Calculated properties

Mg2GeO4 [Fd-3m, No. 227], uniaxially strained by -1.5% along [001] by vdW-DF2 => strain energy per atom 1.538 meV/atom, uniaxial stress (tension positive) -2.945 GPa
In3Al2P4Sb [R3m, No. 160] by PET-OMAD-S (machine-learned potential) => average volume per atom 24.8 Å3/atom
CdPbSSe [P-6m2, No. 187] by r²SCAN => average volume per atom 24.9 Å3/atom
YNbO4 [P2/c, No. 13] by r2SCAN+D3(BJ)-ATM => electron effective mass m* 1.98 m_e
Al4PAs3 [Pm, No. 6] by r²SCAN (remark: without LO-TO splitting) => top zone-centre optical mode 412 cm-1
Pb3ZnSeTe3 [Cm, No. 8] by vdW-DF3-opt2 (remark: doubtful: it includes the strain energy of another functional's geometry) => ΔH_f -0.35 eV atom⁻¹
InGaAl2N4 [I-42m, No. 121], (001) in-plane biaxial strain of +2.4% by HSE06 => calculated minimum direct band gap 3.064 eV
In3Al2Bi2 [C2/m], on the lattice of In3Ga2Bi2 by PBEsol => nearest-neighbor distance averaged over all atoms 2.792 Å, mean distance d_avg of the 6 nearest atoms from the Al site 2.825 Å
In3PAsSb [P3m1, No. 156] by PET-MAD-S 1.6 (machine-learned potential) => VRH shear modulus G 24.23 GPa, Young's modulus E in the Hill approximation 63.13 GPa, C11 89.45 GPa, C12 36.72 GPa, C13 31.78 GPa, C33 100.5 GPa
Li2SrO2 [P-3m1, No. 164] by PBEsol => frequency of the highest optical mode at Γ in the computed cell 574.2 cm-1
NbRu2Mo3 [Amm2, No. 38] by r²SCAN => average volume per atom 15.4 Å3/atom
La3Te2S [P-3m1], at 6 GPa by HISS => average volume per atom 28.5 Å3/atom
Hf2V2CN3 [Cmmm, No. 65] by LDA => average volume per atom 10.1 Å3/atom
TiCo2Al3 [P4/mmm, No. 123] by PBEsol => room-temperature resistivity 14.1 μΩ·cm
AlRhF6 [R-3, No. 148], uniaxially strained by -1.5% along [1-100] by PBEsol => average volume per atom 11.1 Å3/atom
Ba2Mg2Se3S [Pmm2, No. 25] by PBEsol => average volume per atom 27.0 Å3/atom
Rb4H3Cl [Pm-3m] by PET-OMAD-S (machine-learned potential) => bulk modulus B_0 12 GPa
tetragonal Pt2Si by HSE06 => DOS within ~0.4 eV of E_F 0.205 states/eV per atom
Sc2RuIn [P4/mmm, No. 123], at p = 6 GPa by LDA+SOC => calculated band-gap energy 0.00 eV
GeSnS2Se2 [Pm] by r2SCAN+rVV10 => electron effective mass m* 0.45 m_e
MgLa2 [Cmcm], -0.5% biaxial strain in the (001) plane by AM05 => DOS within ~0.2 eV of E_F 1.159 states/eV per atom
FrRb2H3 [P-3m1] by PBEsol => mean clamped-ion dielectric constant 3.262, directionally averaged long-wavelength refractive index 1.806, optical birefringence (extraordinary minus ordinary) -0.003
CaAu3SnGe [P-6m2] by PET-OMat-S (machine-learned potential) (remark: without LO-TO splitting) => top zone-centre optical mode 157 cm-1
V3Fe [Pm-3n, No. 223] by PBEsol => frequency of the lowest Γ-point optical mode (negative values denote imaginary frequencies) 183.8 cm-1